Computed values

Task: estimate the r²SCAN+rVV10 result for Y8Ge3CTe4 in R-3m.
Answer: electronic density of states at the Fermi level N(E_F) 0.078 per eV per atom

Task: estimate the r²SCAN+rVV10 result for Y4GeSb2Te in P2/m.
Answer: electronic density of states at the Fermi level N(E_F) 0.15 per eV per atom

Q: What does r²SCAN give for Sc2CoAuGa4 in Amm2?
A: The electronic density of states at the Fermi level N(E_F) is 0.39 per eV per atom.

Q: What does r²SCAN give for YbMn2 in Ama2?
A: The electronic density of states at the Fermi level N(E_F) is 1.07 per eV per atom.

Task: estimate the r²SCAN result for Na3Pu2VSe6 in C2/m.
Answer: electronic density of states at the Fermi level N(E_F) 0.17 per eV per atom

Q: What does r²SCAN give for CaAuInAl in Cmc21?
A: The electronic density of states at the Fermi level N(E_F) is 0.28 per eV per atom.

Q: What does r²SCAN give for Rh5Zn3 in Cmmm?
A: The electronic density of states at the Fermi level N(E_F) is 0.87 per eV per atom.

Q: What does r²SCAN give for SrRhC2 in P4_1?
A: The electronic density of states at the Fermi level N(E_F) is 0.32 per eV per atom.

Q: What does r²SCAN give for VRh2 in Pnma?
A: The electronic density of states at the Fermi level N(E_F) is 0.80 per eV per atom.

Task: estimate the r²SCAN result for Hf2MoB2 in Immm.
Answer: electronic density of states at the Fermi level N(E_F) 0.40 per eV per atom

Task: estimate the r²SCAN result for CoFeN2 in R3m.
Answer: electronic density of states at the Fermi level N(E_F) 0.52 per eV per atom

Task: estimate the r²SCAN result for Ni2Pt2Cu in Immm.
Answer: electronic density of states at the Fermi level N(E_F) 0.75 per eV per atom

Task: estimate the r²SCAN result for ScMg3Cu4 in P4/mmm.
Answer: electronic density of states at the Fermi level N(E_F) 0.44 per eV per atom

Q: What does r²SCAN give for BaCa2RuO5 in Immm?
A: The electronic density of states at the Fermi level N(E_F) is 0.099 per eV per atom.

Task: estimate the r²SCAN result for Sc2Rh5GaB2 in P4/mbm.
Answer: electronic density of states at the Fermi level N(E_F) 0.25 per eV per atom

Q: What does r²SCAN give for LaIrAl in Pnma?
A: The electronic density of states at the Fermi level N(E_F) is 0.57 per eV per atom.

Q: What does r²SCAN+rVV10 give for CsCu2Mn3Te6 in C2/m?
A: The electronic density of states at the Fermi level N(E_F) is 0.38 per eV per atom.

Task: estimate the r²SCAN result for PrRe2 in P6_3/mmc.
Answer: electronic density of states at the Fermi level N(E_F) 0.75 per eV per atom

Task: estimate the r²SCAN result for CaNiRh2Ga4 in R-3m.
Answer: electronic density of states at the Fermi level N(E_F) 0.49 per eV per atom

Task: estimate the r²SCAN result for V3FeRu2 in Cmmm.
Answer: electronic density of states at the Fermi level N(E_F) 0.77 per eV per atom

Task: estimate the r²SCAN result for TiNb3Fe8 in R3m.
Answer: electronic density of states at the Fermi level N(E_F) 0.88 per eV per atom

Task: estimate the r²SCAN result for Y2Pt9Sn in P4/mmm.
Answer: electronic density of states at the Fermi level N(E_F) 0.56 per eV per atom

Q: What does r²SCAN give for Ni8Si2Sb in C2/m?
A: The electronic density of states at the Fermi level N(E_F) is 0.66 per eV per atom.

Task: estimate the r²SCAN+rVV10 result for La6CoBi2 in Amm2.
Answer: electronic density of states at the Fermi level N(E_F) 0.62 per eV per atom